compound; method; interface energy E_int [J/m^2]
TaPd2–3C-SiC (110) interface; r²SCAN; 1.63
Ni3Ge–GaAs (001) interface; r²SCAN; 1.11
Ti3Cu4 on 3C-SiC(110); r²SCAN; 1.02
ScRu–3C-SiC (110) interface; r²SCAN; 0.75
C49-TiSi2–Si (110) interface, with Hf segregated at the interface; r²SCAN; 0.70
HfC–AlN (000-1) interface; r²SCAN; 1.20
NbSn2–SiGe (110) interface; r²SCAN; 0.89
TaNi2 on AlGaN2(000-1); r²SCAN; 1.13